DFT results

(311)-oriented L12 Cu3Au surface, 6.7 Å thick | HSE06 (remark: doubtful: it includes the strain energy of another functional's geometry) | surface formation energy 1.40 J/m^2
V-Mo-Fe compound VMoFe2 (P4/mmm, No. 123), (110) surface, 7.7 Å thick | r2SCAN | surface formation energy 3.07 J/m^2